Calculations on a Mg–H defect pair (Mg_Hf–H_i) in hafnium zirconate [Pc, No. 7] (polar o-phase, (001) planes stacked Hf/Zr/Hf/Zr, q = 0, spin state S = 1/2, local symmetry ~C1) with HSE06 (remark: this charge is never the stable one) yield a total spin population on the H atoms of 0.00 electrons, a total spin population on the Hf atoms of -0.01 electrons, a total spin population on the Mg atoms of -0.01 electrons, a total spin population on the O atoms of 1.03 electrons and a total spin population on the Zr atoms of -0.02 electrons.